Compound  Space group  System  Theory  Remark  Result  experiment
LaAuAl  Imm2  -  optB88-vdW  doubtful: it includes the strain energy of another functional's geometry  formation energy -0.78 eV per atom  -
Ag1 Pd1 Sc1 Zn1  #216  -  PBEsol  -  elastic constant C44 50.93 GPa; Drude plasma energy (mean over directions) 5.906 eV; resistivity times mean free path, ρλ (mean over directions) 9.335 10⁻¹⁶ Ω m²; Poisson's ratio (Hill average) 0.391; longitudinal speed of sound in a polycrystal 4.360 km/s; transverse speed of sound in a polycrystal 1.848 km/s  -
Be1 Br1 Cl3 Cu2  #8  -  HSE06  -  shortest distance from Be to its first shell of neighbours 2.020 Å; longest distance from Be to its first shell of neighbours 2.206 Å  -
Rb4STe  R-3m  -  PBEsol  -  shear modulus (Hill average) 6.17 GPa; Young's modulus (Hill average) 16.24 GPa; elastic constant C11 21.73 GPa; elastic constant C12 10.99 GPa; elastic constant C13 11.11 GPa  -
Ba3 In1 O1  #221  -  PBEsol  -  volume 31.8 Å³ per atom  -
Bi1 P1 S3 Sb1 Sc6  #5  -  r2SCAN  -  formation energy -1.63 eV per atom  -
Al1 O1 Sc3  #221  with the lattice vectors of Sc3GaO  r2SCAN  -  electron-phonon coupling constant λ 0.384; electrons' mean free path at 300 K 4.878 nm  -
C1 Ge1 Si6  #38  -  r2SCAN  -  density of states within about 0.2 eV of the Fermi level 0.066 states/eV per atom  -
Sr6SiO8  Fm-3m  -  LDA  -  theoretical band gap 1.37 eV  -
Al2 O3  #160  (0001)-plane biaxial strain: +3%, cell clamped out of plane  HSE06+BSE  -  refractive index at 589 nm with excitons 1.871  unstrained Al2 O3 (sapphire, R-3c): refractive index 1.76 (visible)
Cd4 Mg1 Se5 Te1 Zn1  #8  ε_biax = -2% in the (001) plane  HSE06  without LO-TO splitting  highest zone-center phonon 305 cm⁻¹  -
Cd3Hg2SeTe4  I-4m2  -  HSE06  -  theoretical smallest direct gap 0.734 eV  -
Ge1 Si1  #51  ε_biax = +1.5% in the (010) plane  PBEsol  -  volume 21.8 Å³ per atom  -
Ba1 Cu1 Ir2  #160  -  PBEsol  -  lowest optical phonon at the zone centre (negative if imaginary) 49.10 cm⁻¹  -
Ge1 Pt2 Si1  #225  -  LDA  -  density of states within about 0.2 eV of the Fermi level 0.366 states/eV per atom; mean Fermi velocity 9.175 10⁵ m/s  -
Nb2WRuC4  P3m1  -  PET-OMat-S (machine-learned potential)  -  elastic constant C44 124.7 GPa; Poisson's ratio (Hill average) 0.284; longitudinal speed of sound in a polycrystal 7.145 km/s; transverse speed of sound in a polycrystal 3.926 km/s; elastic Debye temperature 587.2 K  -
NaAgLiRhH6  P3m1  -  PBEsol  -  volume 11.3 Å³ per atom  -
Be2 Ca1 P2  #164  -  r2SCAN+rVV10  -  theoretical smallest direct gap 1.736 eV  -
Al1 Pt2 Y1  #194  -  HSE06  -  density of states within about 0.2 eV of the Fermi level 0.483 states/eV per atom  -
In1 N3 Sc2  #47  -  r2SCAN  -  lowest optical phonon at the zone centre (negative if imaginary) 109.0 cm⁻¹; mean lattice thermal conductivity at 300 K 13.85 W/(m K); mean lattice thermal conductivity at 300 K with a single isotope of each element 13.86 W/(m K)  -
ZrCuAg2  I-4m2  -  HSE06  -  density of states within about 0.2 eV of the Fermi level 0.691 states/eV per atom; mean Fermi velocity 4.657 10⁵ m/s  -
Cu1 Sb2 Sn1  #65  -  PET-MAD-S 1.6 (machine-learned potential)  -  shear modulus (Hill average) 17.32 GPa; Young's modulus (Hill average) 47.67 GPa; Poisson's ratio (Hill average) 0.376; longitudinal speed of sound in a polycrystal 3.442 km/s; transverse speed of sound in a polycrystal 1.536 km/s; elastic Debye temperature 178.7 K  -
Nb2 S6 Sr1  #12  -  PBEsol  without LO-TO splitting  highest zone-center phonon 439 cm⁻¹  -
CsK2Br3  Immm  -  rev-vdW-DF2  -  lowest optical phonon at the zone centre (negative if imaginary) 41.56 cm⁻¹  -